Formula & Space group & Case & Method & Remark & Result \\
\hline
CH3CCH* → CH2CCH* + H* on N/Ti-terminated TiN(100) & - & - & harmonic transition-state theory on RPBE//rev-vdW-DF2 & - & log10 of the backward rate constant in site⁻¹ s⁻¹ at 300 °C and unit coverages 3.9; log10 of the reaction probability per incident gas molecule at 300 °C -14.4 \\
gaseous IrHCl & - & name: chlorohydridoiridium & ωB97M-V//ωB97X-D3(BJ) & - & multiplicity of the electronic ground state 2 \\
low-density amorphous structure of InGaZnO4 at 4.75 grams per cubic centimetre & - & O atom (bonded to 2 In and 1 Ga; 3.18 Å from the defect) at interstitial H (charge -1; as a hydroxyl; nearest metals Zn at 2.3 Å, In at 2.6 Å, In at 2.7 Å, In at 2.8 Å and Ga at 2.9 Å) & DFT (r2SCAN) & not checked against measurements; a learned potential made the glass; metals trap two of the electrons, and in HSE06 such forms are almost never as stable as charge +1; includes a lasting rearrangement of the glass; without the cell's charged background, about 0.2 eV higher per unit of positive charge; with the core hole its sign may differ & initial-state oxygen 1s core-electron binding energy minus its mean value in the film without defects -0.36 eV; O 1s binding energy shift without final-state effects, relative to the same atom in the absence of the defect -0.45 eV \\
Cl* on W(110) & - & - & detailed balance with unit sticking on optB88-vdW//rev-vdW-DF2 & the same calculation in rev-vdW-DF2 missed its lab check on binding energies & log10(kd/s⁻¹) for desorption at 200 °C -29.6; log10(kd/s⁻¹) for desorption at 300 °C -21.9; log10(kd/s⁻¹) for desorption at 400 °C -16.5 \\
NH3 adsorbed on the Si/Ti termination of Ti5Si3(0001) & - & - & r2SCAN+rVV10//rev-vdW-DF2 & the same calculation in rev-vdW-DF2 missed its lab check on binding energies; run without spin, with rev-vdW-DF2's change with spin added; the program warned about an electronic state & harmonic Gibbs free energy of adsorption at 10 Pa and 200 °C -0.22 eV; harmonic Gibbs free energy of adsorption at 10 Pa and 300 °C 0.00 eV; harmonic Gibbs free energy of adsorption at 10 Pa and 400 °C 0.22 eV \\
amorphous phase of In-Ga-Zn-O with 3:1:2 cation stoichiometry & - & O atom (neighbours Zn at 1.84 Å (which has 3 O), Zn at 1.97 Å (4 O), In at 2.00 Å (4 O); 3.33 Å from the defect) at an O vacancy (charge +1; the missing O was bonded to 1 In, 1 Ga and 2 Zn; nearest metals In at 1.8 Å, Zn at 2.2 Å, Zn at 2.6 Å, Ga at 3.0 Å and Ga at 3.6 Å) & DFT (r2SCAN) & a learned potential made the glass; this form is never the stable one in HSE06 & integrated s spin density within the atom's PAW sphere 0.002 electrons; np↑ − np↓ within the atomic PAW sphere 0.047 electrons \\
NiSi2 & Fm-3m & off-center F on Ni's site & DFT (r2SCAN) & the real crystal may never be dilute in its defects & relaxation volume in a 192-site supercell 7.8 Å³; nearest defect atom–Si distance 1.78 Å; Δr(F), displacement of the defect atom from the site centre 1.29 Å; QTAIM charge of the F defect atom -1.01 e \\
interstitial H near the interface of SiO2 on Si0.75Ge0.25(001) strained to Si & - & 6.8 Å into the Si0.75Ge0.25 from interface 2, bonded to 1 Ge + 1 Si at charge +1, bonded to 1 Si at charge -1 & TASK & one site in one model; its depth differs with its charge; the same calculation in HSE06 missed its lab check & effective correlation energy U_eff at charge state 0 -0.21 eV \\
SiGe (F-43m) with Sn on 3.7% of the Ge sites (8.7×10²⁰ cm⁻³) & - & ordered alloy, periodic array of neutral dopants, at the undoped r2SCAN lattice, no spin-orbit coupling & TASK on r2SCAN geometries & the same calculation in HSE06 missed its lab check & theoretical change in Eg with doping (host-like valence edge to host-like conduction edge) -0.038 eV \\
w-AlN:Gd with Gd at 16.7% of cation sites & - & (0001) film at -2% biaxial strain, one quasi-random Al40Gd8N48 cell, single domain & r2SCAN+rVV10 & not checked against measurements & elastic modulus C11 335 GPa; elastic modulus C12 158 GPa; elastic modulus C13 121 GPa; elastic modulus C33 337 GPa; elastic modulus C44 81 GPa \\
free-standing rhombohedral (R3) HfO2(111) slab with 5 cation layers & - & indexed on a 5.1 × 5.1 × 5.1 Å cell, with 2 H2O taken up on each face per 44 Å² cell, faces named by its polarization as cut & r2SCAN+rVV10 & not checked against measurements; the film left that phase as it relaxed, and what it became depends on the search & cation interlayer distance d_1,2, counted from the positive polar face 3.119 Å; cation interlayer distance d_2,3, counted from the positive polar face 3.111 Å; cation interlayer distance d_3,4, counted from the positive polar face 3.111 Å; cation interlayer distance d_4,5, counted from the positive polar face 3.118 Å \\
an isolated pair of neutral B and Hf atoms & - & lowest electronic state found, the interaction energy over the bare nuclei's repulsion & scalar-relativistic r2SCAN & not checked against measurements & screening function at an interatomic distance of 0.15 Å 0.307; screening function at an interatomic distance of 0.2 Å 0.226; screening function at an interatomic distance of 0.25 Å 0.171; screening function at an interatomic distance of 0.3 Å 0.133; screening function at an interatomic distance of 0.35 Å 0.105; screening function at an interatomic distance of 0.4 Å 0.0837 \\
gas-phase reaction Rh(Me-amd)(cod) + NH3 → Rh(NH2)(cod) + HMe-amd & - & Me-amd: N,N'-dimethylacetamidinato, cod: 1,5-cyclooctadiene & ωB97M-V//PBE0-D3(BJ) & not checked against measurements & enthalpy of reaction at 298 K 138.3 kJ/mol; Gibbs free energy of reaction at 298 K and 1 bar 125 kJ/mol; Gibbs free energy of reaction at 500 K and 1 bar 114 kJ/mol; Gibbs free energy of reaction at 700 K and 1 bar 102 kJ/mol \\
reaction SiHOC(CH3)(CHC(CH3)(O))* → SiOC(CH3)(CHC(CH3)(O))* + H* on Ni/Si-terminated NiSi(010) (axes b < a < c) & - & - & rev-vdW-DF2 & not checked against measurements & ΔE_rxn (species adsorbed separately) -0.24 eV \\
the gas-phase protolysis BCl3 + N2H4 → BCl2NHNH2 + HCl & - & - & r2SCAN-D4//ωB97X-D3(BJ) & the same calculation in ωB97M-V missed its lab check on activation energies & Δ‡H at 298 K (singlet PES, referenced to separated reactants) -13.0 kJ/mol \\
N(CH3)2 on Al3Sc(111) with mixed Al/Sc termination & - & 1.16 nm² cell & RPBE//rev-vdW-DF2 & not checked against measurements; the surface itself rearranges; at best metastable in rev-vdW-DF2; may be far too high, as forms that rebuild the surface were set aside & mean energy of formation per adspecies at a surface density of 6.9 nm⁻², relative to CH4(g), NH3(g) and H2(g) 3.21 eV \\
Al(N(CH3)2)F on the Al/Rh-terminated RhAl(110) surface & - & - & r2SCAN+rVV10//rev-vdW-DF2 & the same calculation in rev-vdW-DF2 missed its lab check & formation energy referenced to solid Al and gas-phase CH4, NH3, HF and H2 -1.86 eV \\
an N dangling bond (backed by two Si) near the interface of Si3N4 on Si(001) & - & 1.6 Å into the amorphous Si3N4 from interface 2, total charge 0, reaction: N-H → bare N + H in a nearby bond & HISS + transition-state theory with a kT/h prefactor & one path at one site in one model; not checked against measurements & log10 kf (kf in s⁻¹, ZPE-corrected) at 125 °C -29.5; log10 kf (kf in s⁻¹, ZPE-corrected) at 400 °C -12.0 \\
prereaction complex for the ligand exchange TiCl4(g) + SiH3N(CH3)2(g) → Ti(N(CH3)2)Cl3(g) + SiH3Cl(g) & - & singlet & ωB97X-D3(BJ) & - & entropy with respect to the infinitely separated reactants (298 K, 1 bar) -182.8 J/(mol K); q_Hirshfeld (first reactant fragment) -0.16 e \\
zinc- and hafnium-codoped wurtzite AlN, with 16.7% and 16.7% of cation sites occupied, respectively & - & stress-free, one quasi-random Al32Zn8Hf8N48 cell & DFT-LDA & the same calculation in HSE06 missed its lab check & theoretical Eg (counting any defect levels) 2.0 eV \\
single Ag adatom at an A-type step on Ag(111) & - & - & transition-state theory on r2SCAN+rVV10 & this method missed its lab check on barriers; only a scale, as the barrier is under 3 kT & terrace hopping rate per path at 25 °C 1e+11 s⁻¹; terrace hopping rate per path at 100 °C 1.7e+11 s⁻¹; terrace hopping rate per path at 250 °C 3.1e+11 s⁻¹; terrace hopping rate per path at 400 °C 4.2e+11 s⁻¹ \\
a-In-Zn-O (cation ratio In:Zn = 1:3) & - & Zn atom (bonded to 4 O and 1 H; to 5 O without the defect; 1.73 Å from the defect) at an O vacancy holding two H (charge +2; as one H on metal and a hydroxyl; the missing O was bonded to 2 In and 2 Zn; nearest metals Zn at 1.8 Å, Zn at 2.3 Å, In at 2.5 Å, In at 2.6 Å and Zn at 2.8 Å) & HSE06 on r2SCAN geometries & such values missed their lab check; a learned potential made the glass & ⁶⁷Zn NMR quadrupolar coupling parameter C_Q 15.0 MHz \\
hydroxylated α-cristobalite SiO2(101) with 4.9 single silanols per nm² & - & reaction Hf-O-H* + SiH3(NiPr2) → Hf-O-SiH3* + HNiPr2 (next cycle's ligand exchange; following O-H* + HfCl4 → O-HfCl3* + HCl and then O-HfCl3* + H2O → O-HfCl2(OH)* + HCl and then O-HfCl2(OH)* + H2O → O-HfCl(OH)2* + HCl and then O-HfCl(OH)2* + H2O → O-Hf(OH)3* + HCl; the grafted Hf is bonded to one O and one OH of the surface), 1.63 nm² cell & RPBE//r2SCAN+rVV10 & not checked against measurements & reactant adsorption energy (negative if bound) 0.28 eV; reaction energy with both reactants and products at infinite separation -0.79 eV; reaction energy from separated reactants to separated products, best site found -0.93 eV; reaction energy excluding product desorption (separated reactants to adsorbed products) -0.30 eV; energy required to desorb the gaseous product -0.50 eV \\
beta-Si3N4 & P63/m & P on Si's site next to P on Si's site, charge -1, spin 1/2, about C1 symmetry, nucleus: N with 3 Si at 1.72 to 1.74 Å, 3.04 Å from the atom with the most spin & hybrid DFT (HSE06) & this charge is never the stable one & Np↑ − Np↓ in the atom's PAW sphere 0.019 electrons \\
GaMe3 adsorbed on bare Si(100), with buckled dimers (p(2×2)) & - & coverage 0.85 per nm², reacted: split into GaC2H6 (on Si) and CH3 (on Si), 1 Ga-C bond opened & r2SCAN+rVV10 & this method missed its lab check; other products may be lower & reaction energy for chemisorption from the gas, with reaction at the surface (negative = exothermic) -2.91 eV \\
otherwise clean Si(001)-2×1 with one Sn atom occupying the closest equivalent top site that is not bonded to the site & - & reaction Cl* + H* → HCl(g) (recombinative desorption) at the two atoms of one dimer (Si-Cl and Si-H), 2.36 nm² cell & r2SCAN+rVV10 & this method missed its lab check on barriers; no saddle was found & reaction barrier 2.88 eV \\
adsorbed layer of Br atoms on Si-terminated tetragonal MoSi2(112) & - & 1.24 nm² cell & optB88-vdW//rev-vdW-DF2 & not checked against measurements; the surface itself rearranges; may be far too high, as forms that rebuild the surface were set aside & ΔEf per adsorbate at 10.5 nm^-2 vs. Br2(g), mean -1.19 eV \\
the Σ19 (532)[-111] symmetric tilt grain boundary in CsCl-type RuAl & - & - & RPBE & not checked against measurements; may depend on the cell's size & work of separation (W_sep) 3.36 J/m^2 \\
interstitial carbon impurity at an asymmetric coincidence boundary (Σ33, 33.6°) with (-2 -13 5)/(-3 -3 2) planes in bcc molybdenum & - & site ranked 72 of 76 from the most stable by a learned potential, 0.72 solute atoms per nm² & PBEsol + Landauer transport & the same calculation in r2SCAN missed its lab check on pure metals' clean boundaries & ΔγGB (specific resistance change from the clean GB) 0.023 fΩ m²; area-specific resistance 0.836 fΩ m²; mean probability of electron backscattering into the (-2 -13 5) grain for incidence from that grain 51.6 %; mean probability of electron backscattering into the (-3 -3 2) grain for incidence from that grain 50.8 %; areal Landauer conductance 0.6122 ×10¹⁵ S/m² \\
a-Ga-Zn-O (cation ratio Ga:Zn = 1:1) & - & Ga atom (neighbours O at 1.81, 1.85 and 1.90 Å; H at 1.62 Å; nearest metal Zn at 3.00 Å; 1.62 Å from the defect) at an O vacancy holding one H (charge 0; as H on metal; the missing O was bonded to 2 Ga and 1 Zn; nearest metals Zn at 1.8 Å, Ga at 1.9 Å, Ga at 2.1 Å, Zn at 3.4 Å and Ga at 3.5 Å) & LAK on r2SCAN geometries & a learned potential made the glass; this form is never the stable one in HSE06 & integrated s spin density within the atom's PAW sphere 0.023 electrons; np↑ − np↓ within the atomic PAW sphere 0.029 electrons; d-orbital spin population in the atom's PAW sphere 0.003 electrons \\
subsurface N migration toward the (0001) surface of Ru & - & the most weakly bound atom of an adsorbed layer of 10.5 N atoms/nm² (6 per cell), with the others left on the surface, from its most stable site 2.15 to 4.3 Å deep to that up to 2.15 Å deep & RPBE + harmonic transition-state theory on rescaled rev-vdW-DF2 geometries and vibrations & not checked against measurements & log10 of the rate coefficient in 1/s at 200 °C 1.9; log10 of the rate coefficient in 1/s at 300 °C 3.8; log10 of the rate coefficient in 1/s at 400 °C 5.1 \\
rock-salt MgO & - & Hg_Mg, in its lowest form at each charge & DFT (r2SCAN) & the supercell may bias an open shell's anisotropy; not checked against measurements & principal value of the isotropic elastic dipole tensor, P, for q = +2 and EF = E_VBM (positive = expansive) 12.4 eV \\